Nb7Mn6 (R-3m), (10-11) surface, 12.6 Å film by DFT-r2SCAN -> work function 4.14 eV
Ba2PtSi (R3m), neutral Pt-on-Si antisite, 28-atom cell, from the pure elements by DFT-r2SCAN -> E_f -0.08 eV
BMg2Pd5Pt (I4mm) by optB86b-vdW -> density of states within about 0.4 eV of the Fermi energy 0.516 states/eV per atom
Au3La2Zn6 (P31m), neutral Au-on-La antisite, 33-atom supercell, referenced to the pure elements by DFT-r2SCAN (remark: doubtful) -> E_f 2.50 eV
Mg2SSe (I-42d), (110) face, 6.1 Å slab by HISS -> CBM depth below vacuum 2.74 eV
MgPb4S4Se (I4/m) by DFT-r2SCAN -> theoretical density 6.874 g/cm^3, average nearest-neighbor distance ⟨d_NN⟩ 2.738 Å, unit-cell parameter a 9.315 Å, c lattice constant 5.903 Å, mean separation ⟨d⟩ between sulfur and its 6 closest neighbors 2.951 Å, mean separation ⟨d⟩ between selenium and its 6 closest neighbors 2.978 Å
As2F2OSr2Ti2 (I4/mmm), (100) face, 8.0 Å slab by DFT-PBEsol -> specific surface energy 1.10 J m⁻²
CHf6N7Zr2 (Pmmm), neutral vacancy on the Zr sublattice (next to 2 C and 4 N), 32-atom supercell, referenced to the pure elements by TM (remark: doubtful: it includes the strain energy of another functional's geometry) -> E_f 4.22 eV
hexagonal Laves phase Ru2Y by DFT-HSE06 -> density of states within about 0.4 eV of the Fermi energy 0.733 states/eV per atom
Rh2Ta (I4_1/amd), (001) face, 17.9 Å slab by DFT (LDA) -> work function 5.03 eV
Ca2RuSi2 (C2/m), (010) face, 6.4 Å slab by r2SCAN+rVV10 -> work function 3.66 eV
Al2Ca2Ga (C2/m), (010) face, 4.5 Å slab by r2SCAN+SOC -> work function 3.16 eV
SrTiF6 (Fm-3m), (001) surface, 12.8 Å film by HISS -> calculated VBM–CBM gap 7.89 eV
CsCoF3 (P63/mmc) by DFT-HSE06 (remark: doubtful: the run may have ended in a false, metastable or unconverged electronic or spin state) -> calculated VBM–CBM gap 3.82 eV
O6Sc2TiV (R3), Hf atom occupying a Sc lattice site (site 2 of 2), doped with 25% hafnium by HLE16 (remark: not the ground state) -> net magnetic moment of the simulation cell (spin only) 7 Bohr magnetons, max. atomic spin moment m_s 2.731 Bohr magnetons
Br3NbTe (P2/c), neutral vacancy on the Br sublattice (site 1 of 3), 40-atom supercell, referenced to the pure elements by DFT-r2SCAN (remark: doubtful: it includes the strain energy of another functional's geometry) -> E_f 2.47 eV